crystal; space group; method; quadrupole coupling size (Cu) [MHz]; highest NQR line (Cu) [MHz]; field gradient Vzz (Cl) [×10²¹ V/m²]; field gradient's asymmetry (Cl); quadrupole coupling size (Cl) [MHz]; highest NQR line (Cl) [MHz]
Cs2CuAmCl6; Fm-3m; r2SCAN+rVV10; 2.50; 1.25; 6.93; 0.04; 13.7; 6.85